According to GGA-PBE, CaLaTa2O6 in #225 has a formation energy of -2.7 eV/atom.
According to rSCAN, ordered Ta0.2Nb0.8N in #38 has a density of states within about 0.2 eV of the Fermi level of 0.081 states/eV per atom.
At the PET-OMat-S (machine-learned potential) level, CsSrGa4H4 in #10 (remark: without LO-TO splitting) shows a highest zone-center phonon of 1433 cm-1.
According to PBE+D3(BJ), K3In3Bi2 in P-6m2 (on the lattice of K3Na3Bi2) has a calculated band gap of 0.0 eV.
According to MS2, beta-LiAl in Fd-3m (at 12 GPa) has a volume of 13 Å³/atom.
At the GGA-PBEsol level, LaBrCl2 in #6 (uniaxial strain ε = -1.5% along [100]) shows a volume of 27 Å³/atom.
At the GGA-PBE level, Fe6CoPt in P4/mmm (-2% uniaxial strain along [110]) shows a mean transverse strain of 0.749 %.
At the r²SCAN level, ScAl3O6 in #8 (remark: doubtful: it includes the strain energy of another functional's geometry) shows a formation energy of -3.1 eV/atom.